Computed values

formula  system  functional  remark  result
Al–I bond cleavage in Al(CH<sub>3</sub>CH(CH<sub>2</sub>)CH<sub>3</sub>)2I* to give Al(CH<sub>3</sub>CH(CH<sub>2</sub>)CH<sub>3</sub>)2* and I* on the Al-terminated (110) surface of Al<sub>3</sub>Ti  -  r²SCAN+rVV10//rev-vdW-DF2  the same calculation in rev-vdW-DF2 missed its lab check; no saddle, as the path falls straight to the products; further bonds break past the saddle; the top lies below the separated reactants or products  barrier along the proposed path, relative to the adsorbed reactant -0.02 eV
Cl dissociation step Mo((CH<sub>3</sub>)<sub>3</sub>CN)2Cl<sub>2</sub>* → Mo((CH<sub>3</sub>)<sub>3</sub>CN)2Cl* + Cl* on molybdenum(110) at an B precoverage of 24.0 nm⁻²  slab cell with a surface area of 1.75 nm²  r²SCAN+rVV10//rev-vdW-DF2  the same calculation in rev-vdW-DF2 missed its lab check on clean surfaces' barriers; an adsorbed state may be short-lived; the barrier may be far too high, as the path may not begin at the reactant's lowest pose; the search may have missed a lower arrangement of the layer; no saddle was found on the path  barrier along the proposed path, relative to the adsorbed reactant 1.09 eV
the reaction Mo(PF3)4* → Mo(PF3)3* + PF3* on Mo/Si-terminated tetragonal MoSi2(110)  -  optB88-vdW//rev-vdW-DF2  the same calculation in rev-vdW-DF2 missed its lab check; an earlier saddle may be higher; no saddle was found on the path  barrier along the proposed path, relative to the adsorbed reactant 0.33 eV
decomposition of surface-bound AlH<sub>2</sub>(CH<sub>3</sub>) to surface-bound AlH<sub>2</sub> and CH<sub>3</sub> on aluminum-terminated NiAl(100)  -  RPBE//rev-vdW-DF2  no saddle was found on the path  barrier along the proposed path, relative to the adsorbed reactant 0.77 eV; barrier along the proposed path, relative to the gas-phase reactant -1.52 eV
reaction Ru(acac)2(CO)2* → Ru(acac)2(CO)* + CO* on Ru(10-15)  acac: acetylacetonate  r²SCAN+rVV10//rev-vdW-DF2  the same calculation in rev-vdW-DF2 missed its lab check; no saddle, as the path falls straight to the products; the top lies below the separated reactants or products  barrier along the proposed path, relative to the adsorbed reactant -0.02 eV; barrier along the proposed path, relative to the gas-phase reactant -4.30 eV
reaction Hf(NH2)CpCl2* → Hf(HCl)Cp(NH)Cl* on Hf/N-terminated HfN(100)  -  optB88-vdW//rev-vdW-DF2  the same calculation in rev-vdW-DF2 missed its lab check; probably too high; no saddle, and the path may rise further; the top lies below the separated reactants or products  barrier along the proposed path, relative to the adsorbed reactant 2.70 eV
reaction AlCl3F* → AlCl2F* + Cl* on Al-terminated D023-ZrAl3(110)  -  RPBE//rev-vdW-DF2  no saddle, as the path falls straight to the products; the top lies below the separated reactants or products  barrier along the proposed path, relative to the adsorbed reactant -0.10 eV
SiH<sub>2</sub>SiH* → SiH<sub>2</sub>* + SiH* on Co/Si-terminated CoSi<sub>2</sub>(110)  -  optB88-vdW//rev-vdW-DF2  the same calculation in rev-vdW-DF2 missed its lab check; the barrier may be far too high, as the path may not begin at the reactant's lowest pose; no saddle, as the path falls straight to the products  barrier along the proposed path, relative to the adsorbed reactant 0.70 eV
the reaction AlH(CH3)2* → AlH(CH3)* + CH3* on Al-terminated RuAl(100) precovered with 3.1 (Cp) per nm²  1.61 nm² cell  RPBE//rev-vdW-DF2  an adsorbed state may be short-lived; no saddle, and the path may rise further  barrier along the proposed path, relative to the adsorbed reactant 0.95 eV
reaction NiCp(NO)* → Ni(NO)* + (Cp)* on Al-terminated Ni2Al3(10-11)  -  RPBE//rev-vdW-DF2  it probably has a faster way to split; no saddle, and the path may rise further  barrier along the proposed path, relative to the adsorbed reactant 0.36 eV; barrier along the proposed path, relative to the gas-phase reactant -1.55 eV
reaction Ni(CH2CHCH2)2* → Ni(CH2CHCH2)* + CH2CHCH2* on Ni-terminated δ-Ni2Si(100) (axes b < a < c) precovered with 22.9 Ni per nm²  slab cell with a surface area of 1.05 nm²  optB88-vdW//rev-vdW-DF2  the same calculation in rev-vdW-DF2 missed its lab check on clean surfaces' barriers; close to its periodic image, so may depend on the cell's size; an adsorbed state may be short-lived; no saddle, as the path falls straight to the products  barrier along the proposed path, relative to the adsorbed reactant 0.16 eV
the reaction SiH2Br* → SiH2* + Br* on Sc/Si-terminated ScSi(010) (axes c < a < b)  -  rev-vdW-DF2  this method missed its lab check; a bond is so stretched that an adsorbate may be little more than its pieces; no saddle was found on the path  barrier along the proposed path, relative to the adsorbed reactant 0.00 eV
CCCC(CF)O(ads) → CCCC(C)O(ads) + F(ads) on Al/Cu-terminated θ-CuAl<sub>2</sub>(101)  -  optB88-vdW//rev-vdW-DF2  the same calculation in rev-vdW-DF2 missed its lab check; the surface itself rearranges; the barrier may be far too high, as the top wasn't joined to the reactant; no saddle, as the path falls straight to the products  barrier along the proposed path, relative to the adsorbed reactant 0.78 eV
the reaction AlH(CH3)2* → AlH(CH3)* + CH3* on Al/Cu-terminated η2-CuAl(001) (axes b < c < a)  -  r²SCAN+rVV10//rev-vdW-DF2  the same calculation in rev-vdW-DF2 missed its lab check; no saddle was found on the path  barrier along the proposed path, relative to the adsorbed reactant 0.32 eV; barrier along the proposed path, relative to the gas-phase reactant -1.71 eV
RhCl(CO)<sub>2</sub>* → Rh(CO)<sub>2</sub>* + Cl* on Rh(211) precovered with 5.6 Cl/nm²  slab cell with a surface area of 1.07 nm²  optB88-vdW//rev-vdW-DF2  the same calculation in rev-vdW-DF2 missed its lab check on clean surfaces' barriers; the layer rearranges into a higher form than its reference, and a lower one may exist; no saddle, and the path may rise further  barrier along the proposed path, relative to the adsorbed reactant 0.28 eV
the reaction Al(CH3)2Cl* → Al(CH3)Cl* + CH3* on Al-terminated γ-TiAl(110) precovered with 3.7 CH3CH(CH3)O per nm²  1.37 nm² cell  r²SCAN+rVV10//rev-vdW-DF2  the same calculation in rev-vdW-DF2 missed its lab check on clean surfaces' barriers; an adsorbed state may be short-lived; the layer rearranges into a higher form than its reference, and a lower one may exist; the search may have missed a lower arrangement of the layer; no saddle, as the path falls straight to the products; the slab's lower magnetic state isn't used  barrier along the proposed path, relative to the adsorbed reactant 0.03 eV
dissociation of adsorbed Ir(cyclo[CCH<sub>2</sub>CH<sub>2</sub>CHCHCH<sub>2</sub>CH<sub>2</sub>CH]) into adsorbed Ir and adsorbed cyclo[CCH<sub>2</sub>CH<sub>2</sub>CHCHCH<sub>2</sub>CH<sub>2</sub>CH] on Ir(211) precovered with 3.7 O per square nanometre  slab cell with a surface area of 1.09 nm²  RPBE//rev-vdW-DF2  no saddle, and the path may rise further  barrier along the proposed path, relative to the adsorbed reactant 3.04 eV; energy of the highest point on the proposed reaction path with respect to the isolated adsorbed products 1.68 eV
WF<sub>6</sub>(ads) → WF<sub>5</sub>(ads) + F(ads) on tetragonal WSi<sub>2</sub>(112) (Si termination, F precoverage 14.5 nm⁻²)  slab cell with a surface area of 1.24 nm²  optB88-vdW//rev-vdW-DF2  the same calculation in rev-vdW-DF2 missed its lab check on clean surfaces' barriers; the surface itself rearranges; the layer rearranges into a lower form than its reference; the barrier may be too high, as the path starts above the reactants' lowest state; counts from the reactant's rearranged layer; the top may be too high, as its layer is in a higher form than the reactant's; may include a further rebuilding of the surface; no saddle, and the path may rise further  barrier along the proposed path, relative to the adsorbed reactant 1.30 eV